Calculated properties

- low-cristobalite SiO$_2$(101) with 4.9 single silanol groups per square nanometre, reaction O-H* + SiMe3(NC4H8) → O-SiMe3* + pyrrolidine (first ligand exchange), 1.63 nm² simulation cell: ωB97M-V//r2SCAN+rVV10 with a CCSD(T) cluster correction (remark: r2SCAN+rVV10 missed its lab check on barriers; a higher saddle may lie on the way; a lower path may exist) activation barrier (from the adsorbed state) 0.45 eV, transition-state energy (relative to the separated reactants) -0.59 eV
- silicon (100) surface, 2×1 dimer reconstruction, with one chlorine atom on each dimer atom, reaction Cl* + GeH4 → H* + GeH3Cl, 1.18 nm² periodic slab model: r2SCAN+rVV10 (remark: this method missed its lab check on barriers) activation barrier (from the adsorbed state) 1.66 eV, transition-state energy (relative to the separated reactants) 1.52 eV